Simulation summary

| compound | symmetry | case | functional | remark | result |
|---|---|---|---|---|---|
| Σ3 (11-1)/(-1-15) asymmetric tilt boundary with a [1-10] tilt axis in diamond-structured Si | - | - | HSE06 | from thin grains and few k-points, so it can be tenths of an eV off; a lower structure may exist | calculated band gap 1.46 eV; highest occupied level relative to the bulk valence band maximum -0.14 eV; lowest empty level relative to the bulk conduction band minimum 0.19 eV |
| germanium (Ge) | Fd-3m, No. 227 | shear plane (111), shear direction [11-2], constant isotropic confining pressure 4 GPa, all other stresses relaxed, stress and strain zeroed after pressurization | r2SCAN | on a k-mesh that may miss the band edges | calculated band gap (at 17.5% shear strain) 0.00 eV; calculated band gap (at 21% shear strain) 0.00 eV; calculated band gap (at 24.5% shear strain) 0.00 eV; calculated band gap (at 28% shear strain) 0.00 eV; calculated band gap (at 31.5% shear strain) 0.00 eV; calculated band gap (at 35% shear strain) 0.00 eV |